Calculated properties

Q: What does PBEsol give for wurtzite GaN ((0001) film at 0% biaxial strain, single domain) (remark: not checked against measurements)?
A: The C11 is 344 GPa, the C12 is 128 GPa, the C13 is 93 GPa, the C33 is 382 GPa and the C44 is 91 GPa.

Task: estimate the PBE0-D3(BJ) result for gaseous Hf(NMe2)(OiPr)3.
Answer: R(Hf-N), central atom-ligand 2.031 Å, R(Hf-O), central atom-ligand 1.929 Å, IAO net atomic charge on the central hafnium atom 1.50 e and central-atom Hf charge from Bader charge analysis 2.61 e

Q: What does RPBE//rev-vdW-DF2 give for WO(OH)Cl2(ads) → WO2Cl2(ads) + H(ads) on the W(110) surface (remark: this method puts whole depositions too far uphill; a pose with a barely broken bond is lower)?
A: The reaction energy with each species adsorbed separately is -0.47 eV.

Task: estimate the r2SCAN result for fcc Cu(110) roughened by a compact island of about half a monolayer of its own atoms (in-plane cell area 108 Å²) (remark: not checked against measurements).
Answer: share of surface-reflected electrons that conserve k∥ 0.53 and electron band-switching probability on reflection 0.00

Task: estimate the r²SCAN+rVV10 result for an N atom (bonded to 3 H, and to Hf of the surface; donating an H bond to O) of intact adsorbed NH3 on hydroxylated (-111) surface of monoclinic HfO2 with 2.3 terminal and 2.3 bridging OH groups per nm² (adsorbate coverage of 0.76 per nm²).
Answer: shortest N-H bond distance 1.01 Å, maximum N–H bond length 1.03 Å, nitrogen–hafnium bond distance to the surface 2.35 Å, donated H-bond length (H···O) 1.91 Å and height h above the top non-H atom of the adsorbate-free slab 0.5 Å

Task: estimate the r²SCAN + T-matrix and Boltzmann transport result for Er replacing Ga (Er(Ga)) in β-gallia (octahedral Ga site, neutral charge state, defect concentration 1 × 10²⁰ cm⁻³) (remark: this method missed its lab check; the longest shear waves are probably too slow).
Answer: average inverse relaxation time for phonon-defect scattering at 1 THz (force-constant change ΔK only) 0.23 ns⁻¹

Q: What does DD-PBE0 on r²SCAN+rVV10 geometries give for rutile TiO2 with 1 Ti replaced by Sn in a supercell of 8 formula units ((001)-oriented film under 0% biaxial strain, space group C2/m) (remark: not checked against measurements)?
A: The computed E_gap is 3.2 eV.

Task: estimate the rev-vdW-DF2 on r²SCAN+rVV10 geometries result for Pd adatom on a free-standing 1H-MoTe2 monolayer with a V_Te2 column vacancy (top and bottom Te of the same column missing) (remark: not checked against measurements; leaving the opening costs more).
Answer: through-sheet diffusion barrier from where the atom lands 1.28 eV

Task: estimate the LAK on r²SCAN geometries result for an O atom (bonded to 1 In, 1 Ga and 1 Zn at 1.81 to 2.14 Å) in non-crystalline InGaZnO4 formed by cooling at 270 kelvin per picosecond (undefected host, quenched structure no. 6) (remark: such values missed their lab check; a learned potential made the glass).
Answer: electric quadrupole coupling constant C_Q of the O-17 nucleus -3.78 MHz

Q: What does transition-state theory on optB88-vdW//r²SCAN+rVV10 (no better than guessing on published processes) give for the initial uptake of tetrakis(dimethylamido)zirconium with no inhibitor on bare Cu(111) vs. hydroxylated m-ZrO2(-111), σ(μ-OH) = 4.5 nm⁻² (precursor pressure at the surface 10 Pa) (remark: r2SCAN+rVV10 missed its lab check on sticking probabilities; first steps on ideal surfaces, not a film's selectivity; this approach missed its lab check on selectivity; uptake on Cu(111) may be too high; uptake on ZrO2 may be too high)?
A: The lg of the substrate-to-substrate uptake rate ratio, Cu(111) divided by ZrO2, T = 150 °C is 0.0, the lg of the substrate-to-substrate uptake rate ratio, Cu(111) divided by ZrO2, T = 250 °C is -0.1 and the lg of the substrate-to-substrate uptake rate ratio, Cu(111) divided by ZrO2, T = 350 °C is -0.9.

Q: What does r²SCAN+rVV10 give for Gd,Ge-codoped polar orthorhombic (Pca2_1) ZrO2 with Gd on 6.25% and Ge on 3.12% of the cation sites and compensating vacancies on 1.56% of the O sites (cell relaxed to zero stress, single Zr29Gd2GeO63 SQS, lowest-energy polarization inversion path found with no imposed uniformity, 32 f.u.) (remark: 4f levels left out)?
A: The volume per cation site (TS) is 34.30 Å³ and the computed E_gap (at the transition state) is 4.1 eV.

Q: What does r²SCAN+rVV10 give for the reaction O-H* + HfCl4 → O-HfCl3* + HCl (first ligand exchange) on α-quartz SiO2(0001) with 9.7 geminal silanols per nm² (1.44 nm² supercell) (remark: this method missed its lab check on barriers; a higher saddle may lie on the way)?
A: The ΔE‡ (from the adsorbed state) is 0.77 eV, the apparent barrier referenced to separated reactants is -0.43 eV, the energy barrier of the reverse surface reaction, from adsorbed products is 0.33 eV and the Ea,overall incl. desorption (largest energy increase from any state to a later one) is 0.88 eV.

Task: estimate the B2GP-PLYP-D3(BJ)//ωB97X-D3(BJ) result for the gas-phase dissociative electron attachment e⁻ + Rh(OMe)2 → Rh(OMe) + OCH3⁻ (remark: not checked against measurements).
Answer: thermodynamic energy threshold E_thr at 0 K 1.57 eV

Q: What does harmonic transition-state theory on rev-vdW-DF2 give for the reaction CNH2* → NH2* + C* on Mo(111) (remark: this method missed its lab check on barriers)?
A: The log10(kf/s⁻¹) at 200 °C is 4.6, the log10(kf/s⁻¹) at 300 °C is 6.2 and the log10(kf/s⁻¹) at 400 °C is 7.3.

Task: estimate the HSE06 on r²SCAN geometries result for an O atom (bonded to 3 Ga; 3.76 Å from the defect) at interstitial H (charge +1; as a hydroxyl; nearest metals Ga at 2.4 Å, Ga at 2.5 Å, In at 2.5 Å, Ga at 2.8 Å and Ga at 2.9 Å) in amorphous oxide of In and Ga in the atomic ratio 1:5 (remark: such values missed their lab check; a learned potential made the glass).
Answer: electric quadrupole coupling constant C_Q of the O-17 nucleus 6.16 MHz

Task: estimate the r2SCAN result for an extra Rh atom in fluorosilicate glass (SiOF) with 7% F (charge +3, mean over cells' lowest sites) (remark: this method missed its lab check; the glass is a bond-switching model).
Answer: nearest-neighbor distance of Rh 2.02 Å